amorphous aluminum silicon oxynitride (Si/(Al+Si) = 0.49, N/(N+O) = 0.37) was studied in r2SCAN+rVV10 (remark: a learned potential made the glass), where its harmonic cV at 500 K equals 0.987 J g⁻¹ K⁻¹ and its harmonic cV at 600 K equals 1.05 J g⁻¹ K⁻¹.
Within r2SCAN+rVV10, amorphous Zr0.77Al0.23O1.89 (remark: a learned potential made the glass) is found to have a harmonic cV at 500 K of 0.595 J g⁻¹ K⁻¹ and a harmonic cV at 600 K of 0.617 J g⁻¹ K⁻¹.
Within r2SCAN+rVV10, amorphous Si0.18Te0.15Se0.39S0.28 (remark: a learned potential made the glass) is found to have a harmonic cV at 100 K of 0.231 J g⁻¹ K⁻¹, a harmonic cV at 150 K of 0.282 J g⁻¹ K⁻¹, a harmonic cV at 200 K of 0.314 J g⁻¹ K⁻¹, a harmonic cV at 250 K of 0.335 J g⁻¹ K⁻¹, a harmonic cV at 300 K of 0.349 J g⁻¹ K⁻¹ and a harmonic cV at 400 K of 0.365 J g⁻¹ K⁻¹.
Within r2SCAN+rVV10, amorphous Sn0.62In0.27Al0.11O1.81 (remark: a learned potential made the glass) is found to have a harmonic cV at 500 K of 0.456 J g⁻¹ K⁻¹ and a harmonic cV at 600 K of 0.472 J g⁻¹ K⁻¹.
amorphous La–Sc–O (20 at.% La, 20 at.% Sc and 60 at.% O) was studied in r2SCAN+rVV10 (remark: a learned potential made the glass), where its harmonic cV at 500 K equals 0.496 J g⁻¹ K⁻¹ and its harmonic cV at 600 K equals 0.508 J g⁻¹ K⁻¹.
Within DFT (r2SCAN), amorphous Co0.53Hf0.18Ni0.17Fe0.12 (remark: a learned potential made the glass) is found to have a harmonic cV at 100 K of 0.185 J g⁻¹ K⁻¹, a harmonic cV at 150 K of 0.240 J g⁻¹ K⁻¹, a harmonic cV at 200 K of 0.267 J g⁻¹ K⁻¹, a harmonic cV at 250 K of 0.282 J g⁻¹ K⁻¹, a harmonic cV at 300 K of 0.290 J g⁻¹ K⁻¹ and a harmonic cV at 400 K of 0.299 J g⁻¹ K⁻¹.
amorphous La0.58Nb0.42O1.92 was studied in r2SCAN+rVV10 (remark: a learned potential made the glass), where its harmonic cV at 100 K equals 0.182 J g⁻¹ K⁻¹, its harmonic cV at 150 K equals 0.259 J g⁻¹ K⁻¹, its harmonic cV at 200 K equals 0.315 J g⁻¹ K⁻¹, its harmonic cV at 250 K equals 0.355 J g⁻¹ K⁻¹, its harmonic cV at 300 K equals 0.383 J g⁻¹ K⁻¹ and its harmonic cV at 400 K equals 0.419 J g⁻¹ K⁻¹.
amorphous Hf0.51Nb0.31Y0.18O2.06 was studied in r2SCAN+rVV10 (remark: a learned potential made the glass), where its harmonic cV at 100 K equals 0.142 J g⁻¹ K⁻¹, its harmonic cV at 150 K equals 0.214 J g⁻¹ K⁻¹, its harmonic cV at 200 K equals 0.270 J g⁻¹ K⁻¹, its harmonic cV at 250 K equals 0.311 J g⁻¹ K⁻¹, its harmonic cV at 300 K equals 0.342 J g⁻¹ K⁻¹ and its harmonic cV at 400 K equals 0.381 J g⁻¹ K⁻¹.
Within r2SCAN+rVV10, amorphous Si52B30Ca10La8 oxide (remark: a learned potential made the glass) is found to have a harmonic cV at 100 K of 0.266 J g⁻¹ K⁻¹, a harmonic cV at 150 K of 0.396 J g⁻¹ K⁻¹, a harmonic cV at 200 K of 0.504 J g⁻¹ K⁻¹, a harmonic cV at 250 K of 0.594 J g⁻¹ K⁻¹, a harmonic cV at 300 K of 0.670 J g⁻¹ K⁻¹ and a harmonic cV at 400 K of 0.788 J g⁻¹ K⁻¹.
amorphous N-Si-H (32 at.% Si and 30 at.% H, balance N, density 2.261 g/cm³) was studied in r2SCAN+rVV10 (remark: a learned potential made the glass), where its harmonic cV at 500 K equals 1.17 J g⁻¹ K⁻¹ and its harmonic cV at 600 K equals 1.27 J g⁻¹ K⁻¹.
amorphous In0.47Ga0.3Sn0.23Ox was studied in r2SCAN+rVV10 (remark: a learned potential made the glass), where its harmonic cV at 500 K equals 0.458 J g⁻¹ K⁻¹ and its harmonic cV at 600 K equals 0.472 J g⁻¹ K⁻¹.
Within r2SCAN+rVV10, amorphous Ta51Al26Ge23 oxide (remark: a learned potential made the glass) is found to have a harmonic cV at 100 K of 0.152 J g⁻¹ K⁻¹, a harmonic cV at 150 K of 0.226 J g⁻¹ K⁻¹, a harmonic cV at 200 K of 0.286 J g⁻¹ K⁻¹, a harmonic cV at 250 K of 0.332 J g⁻¹ K⁻¹, a harmonic cV at 300 K of 0.368 J g⁻¹ K⁻¹ and a harmonic cV at 400 K of 0.417 J g⁻¹ K⁻¹.
amorphous C38Si37H25 at 1.793 g/cm³ was studied in r2SCAN+rVV10 (remark: a learned potential made the glass), where its harmonic cV at 500 K equals 1.17 J g⁻¹ K⁻¹ and its harmonic cV at 600 K equals 1.26 J g⁻¹ K⁻¹.
amorphous P10Se77S13 was studied in r2SCAN+rVV10 (remark: a learned potential made the glass), where its harmonic cV at 500 K equals 0.356 J g⁻¹ K⁻¹ and its harmonic cV at 600 K equals 0.359 J g⁻¹ K⁻¹.
amorphous Fe53Co36Nb11 was studied in DFT (r2SCAN) (remark: a learned potential made the glass; some cells are partly ordered), where its harmonic cV at 500 K equals 0.397 J g⁻¹ K⁻¹ and its harmonic cV at 600 K equals 0.400 J g⁻¹ K⁻¹.
Within DFT (r2SCAN), amorphous Fe60Y19B14Si7 (remark: a learned potential made the glass) is found to have a harmonic cV at 500 K of 0.445 J g⁻¹ K⁻¹ and a harmonic cV at 600 K of 0.451 J g⁻¹ K⁻¹.
Within r2SCAN+rVV10, amorphous Sb0.26Te0.74 (remark: a learned potential made the glass) is found to have a harmonic cV at 100 K of 0.170 J g⁻¹ K⁻¹, a harmonic cV at 150 K of 0.184 J g⁻¹ K⁻¹, a harmonic cV at 200 K of 0.190 J g⁻¹ K⁻¹, a harmonic cV at 250 K of 0.193 J g⁻¹ K⁻¹, a harmonic cV at 300 K of 0.194 J g⁻¹ K⁻¹ and a harmonic cV at 400 K of 0.196 J g⁻¹ K⁻¹.
Within r2SCAN+rVV10, amorphous Ge49S51 (remark: a learned potential made the glass) is found to have a harmonic cV at 100 K of 0.272 J g⁻¹ K⁻¹, a harmonic cV at 150 K of 0.351 J g⁻¹ K⁻¹, a harmonic cV at 200 K of 0.396 J g⁻¹ K⁻¹, a harmonic cV at 250 K of 0.422 J g⁻¹ K⁻¹, a harmonic cV at 300 K of 0.438 J g⁻¹ K⁻¹ and a harmonic cV at 400 K of 0.455 J g⁻¹ K⁻¹.
amorphous Si7H3 (density 1.919 g/cm³) was studied in r2SCAN+rVV10 (remark: a learned potential made the glass), where its harmonic cV at 500 K equals 1.01 J g⁻¹ K⁻¹ and its harmonic cV at 600 K equals 1.06 J g⁻¹ K⁻¹.
Within r2SCAN+rVV10, amorphous Si61Al39 oxide (remark: a learned potential made the glass) is found to have a harmonic cV at 100 K of 0.261 J g⁻¹ K⁻¹, a harmonic cV at 150 K of 0.418 J g⁻¹ K⁻¹, a harmonic cV at 200 K of 0.552 J g⁻¹ K⁻¹, a harmonic cV at 250 K of 0.663 J g⁻¹ K⁻¹, a harmonic cV at 300 K of 0.756 J g⁻¹ K⁻¹ and a harmonic cV at 400 K of 0.894 J g⁻¹ K⁻¹.
amorphous Si0.5B0.35P0.15O1.9 was studied in r2SCAN+rVV10 (remark: a learned potential made the glass), where its harmonic cV at 500 K equals 1.03 J g⁻¹ K⁻¹ and its harmonic cV at 600 K equals 1.11 J g⁻¹ K⁻¹.
amorphous Ta59Y22Al19 oxide was studied in r2SCAN+rVV10 (remark: a learned potential made the glass), where its harmonic cV at 100 K equals 0.143 J g⁻¹ K⁻¹, its harmonic cV at 150 K equals 0.213 J g⁻¹ K⁻¹, its harmonic cV at 200 K equals 0.268 J g⁻¹ K⁻¹, its harmonic cV at 250 K equals 0.310 J g⁻¹ K⁻¹, its harmonic cV at 300 K equals 0.341 J g⁻¹ K⁻¹ and its harmonic cV at 400 K equals 0.384 J g⁻¹ K⁻¹.
amorphous As0.33Se0.53S0.14 was studied in r2SCAN+rVV10 (remark: a learned potential made the glass), where its harmonic cV at 500 K equals 0.343 J g⁻¹ K⁻¹ and its harmonic cV at 600 K equals 0.345 J g⁻¹ K⁻¹.
Within r2SCAN+rVV10, amorphous aluminum silicon oxynitride (Si/(Al+Si) = 0.37, N/(N+O) = 0.5) (remark: a learned potential made the glass) is found to have a harmonic cV at 100 K of 0.197 J g⁻¹ K⁻¹, a harmonic cV at 150 K of 0.362 J g⁻¹ K⁻¹, a harmonic cV at 200 K of 0.513 J g⁻¹ K⁻¹, a harmonic cV at 250 K of 0.640 J g⁻¹ K⁻¹, a harmonic cV at 300 K of 0.744 J g⁻¹ K⁻¹ and a harmonic cV at 400 K of 0.894 J g⁻¹ K⁻¹.
Within r2SCAN+rVV10, amorphous aluminum silicon oxynitride (Si/(Al+Si) = 0.28, N/(N+O) = 0.4) (remark: a learned potential made the glass) is found to have a harmonic cV at 100 K of 0.203 J g⁻¹ K⁻¹, a harmonic cV at 150 K of 0.370 J g⁻¹ K⁻¹, a harmonic cV at 200 K of 0.522 J g⁻¹ K⁻¹, a harmonic cV at 250 K of 0.650 J g⁻¹ K⁻¹, a harmonic cV at 300 K of 0.754 J g⁻¹ K⁻¹ and a harmonic cV at 400 K of 0.902 J g⁻¹ K⁻¹.
Within r2SCAN+rVV10, amorphous Ge0.3Ga0.25Sn0.25W0.2O2.08 (remark: a learned potential made the glass) is found to have a harmonic cV at 500 K of 0.480 J g⁻¹ K⁻¹ and a harmonic cV at 600 K of 0.499 J g⁻¹ K⁻¹.
amorphous N-Si-H (44.3 at.% Si and 6.2 at.% H, balance N, density 2.8 g/cm³) was studied in r2SCAN+rVV10 (remark: a learned potential made the glass), where its harmonic cV at 100 K equals 0.173 J g⁻¹ K⁻¹, its harmonic cV at 150 K equals 0.332 J g⁻¹ K⁻¹, its harmonic cV at 200 K equals 0.480 J g⁻¹ K⁻¹, its harmonic cV at 250 K equals 0.610 J g⁻¹ K⁻¹, its harmonic cV at 300 K equals 0.720 J g⁻¹ K⁻¹ and its harmonic cV at 400 K equals 0.881 J g⁻¹ K⁻¹.
amorphous Si0.12As0.17Sb0.27Se0.44 was studied in r2SCAN+rVV10 (remark: a learned potential made the glass), where its harmonic cV at 500 K equals 0.291 J g⁻¹ K⁻¹ and its harmonic cV at 600 K equals 0.293 J g⁻¹ K⁻¹.
amorphous Si–C–N (33 at.% Si, 50 at.% C and 17 at.% N, density 2.460 g/cm³) was studied in r2SCAN+rVV10 (remark: a learned potential made the glass), where its harmonic cV at 100 K equals 0.181 J g⁻¹ K⁻¹, its harmonic cV at 150 K equals 0.351 J g⁻¹ K⁻¹, its harmonic cV at 200 K equals 0.511 J g⁻¹ K⁻¹, its harmonic cV at 250 K equals 0.651 J g⁻¹ K⁻¹, its harmonic cV at 300 K equals 0.768 J g⁻¹ K⁻¹ and its harmonic cV at 400 K equals 0.946 J g⁻¹ K⁻¹.
Within r2SCAN+rVV10, amorphous Sn52In38Si10 oxide (remark: a learned potential made the glass) is found to have a harmonic cV at 500 K of 0.453 J g⁻¹ K⁻¹ and a harmonic cV at 600 K of 0.469 J g⁻¹ K⁻¹.
Within r2SCAN+rVV10, amorphous Si–C–N (64 at.% Si, 26 at.% C and 10 at.% N, density 2.417 g/cm³) (remark: a learned potential made the glass) is found to have a harmonic cV at 100 K of 0.220 J g⁻¹ K⁻¹, a harmonic cV at 150 K of 0.392 J g⁻¹ K⁻¹, a harmonic cV at 200 K of 0.537 J g⁻¹ K⁻¹, a harmonic cV at 250 K of 0.652 J g⁻¹ K⁻¹, a harmonic cV at 300 K of 0.741 J g⁻¹ K⁻¹ and a harmonic cV at 400 K of 0.863 J g⁻¹ K⁻¹.
Within r2SCAN+rVV10, amorphous Ge0.4Te0.42Se0.18 (remark: a learned potential made the glass) is found to have a harmonic cV at 100 K of 0.195 J g⁻¹ K⁻¹, a harmonic cV at 150 K of 0.224 J g⁻¹ K⁻¹, a harmonic cV at 200 K of 0.237 J g⁻¹ K⁻¹, a harmonic cV at 250 K of 0.244 J g⁻¹ K⁻¹, a harmonic cV at 300 K of 0.248 J g⁻¹ K⁻¹ and a harmonic cV at 400 K of 0.252 J g⁻¹ K⁻¹.